Computed values

Formula	Symmetry	Case	Method	Remark	Result
SnGe2N4	Imma	+1.5% biaxial strain in the (001) plane, other dimensions held	DFT-LDA	doubtful: the gap is so narrow that the bands may be inverted	hole effective mass mh* harmonically averaged over directions 0.745 m_e
Zn2Mg2S3Se	No. 156	-	SevenNet-l3i5 (machine-learned potential)	-	formation enthalpy -1.08 eV/atom